transition-state theory on ωB97M-V//r2SCAN+rVV10 predicts that (cyclopentadienyl)tris(dimethylamido)hafnium adsorbed on (101) surface of α-cristobalite SiO2 with an areal chlorine density of 4.9 nm⁻² (1.63 nm² surface unit cell, gas-phase pressure of 10 Pa) (remark: not checked against measurements) has a log10 of the equilibrium fractional coverage by the intact molecule, ignoring reactions (250 °C) of -8.3.

transition-state theory on r2SCAN+rVV10 gives MoOCl4 adsorbed on a full inhibitor layer of 3-hexyne (bound by hexyne → C6H9* + ½ H2; 2.8 per nm²), less one molecule per cell, on bare TiN(100) slab (1.78 nm² surface unit cell, gas-phase pressure of 10 Pa) (remark: not checked against measurements; its electronic state is in doubt; with estimated vibrations) a log10 of the equilibrium fractional coverage by the intact molecule, ignoring reactions (400 °C) of 0.0.

transition-state theory on rev-vdW-DF2//r2SCAN+rVV10 gives H2O adsorbed on a full inhibitor layer of chlorotrimethylsilane (bound by SiMe3Cl → SiC3H8Cl* + ½ H2; 2.5 per nm²) on bare Ru(0001) surface (1.57 nm² surface unit cell, gas-phase pressure of 10 Pa) (remark: r2SCAN+rVV10 missed its lab check on layers' densities and losses; includes a rearrangement of the surface; some of the layer's molecules broke further as it was packed) a log10 of the equilibrium fractional coverage by the intact molecule, ignoring reactions (250 °C) of -8.2.

transition-state theory on ωB97M-V//r2SCAN+rVV10 gives tetrakis(dimethylamido)hafnium adsorbed on a full inhibitor layer of pinacolborane (bound by HBpin + H* → BC6H12O2* + H2; 3.3 per nm²), less one molecule per cell, on amorphous HfO2 film surface with an areal OH density of 6.7/nm² (1.19 nm² surface unit cell, gas-phase pressure of 10 Pa) (remark: not checked against measurements; one patch of a glass that a learned potential made; with estimated vibrations) a log10 of the equilibrium fractional coverage by the intact molecule, ignoring reactions (250 °C) of -5.7.